HSE06 gives Os replacing Hf in monoclinic hafnium oxide (#14) (charge +1, spin 3/2, about C1 symmetry, nucleus: Os with 6 O at 1.89 to 2.05 Å, part of the defect and with the most spin) a site spin magnetisation (Voronoi-cell integration) of 2.133 electrons, a spin-up minus spin-down s occupation in the atom's PAW sphere of 0.117 electrons, a p-orbital spin population in the atom's PAW sphere of 0.018 electrons, a d contribution to the site's PAW-sphere spin magnetisation of 2.128 electrons and a f-orbital spin population in the atom's PAW sphere of -0.016 electrons.